Simulation summary

crystal; system; theory; remark; surface density of contacts between the film's O and the electrode's Re [per nm²]; min. contact length (film O to electrode Re) [Å]; average O(film)–Re(electrode) contact distance [Å]; surface density of contacts between the film's Hf and the electrode's Re [per nm²]; min. contact length (film Hf to electrode Re) [Å]; average Hf(film)–Re(electrode) contact distance [Å]
shorted FeCAP made of (001)-oriented Pca21 HfO2 and Re(0001) electrodes; 8 cation planes thick, hcp Re strained to fit the film, abrupt single-domain model, polarization counted from cubic fluorite, at the interface that the polarization points away from; r2SCAN+rVV10; "not checked against measurements; the electrode is strained by up to 5.3%"; 22.9; 2.13; 2.18; 26.7; 2.90; 3.39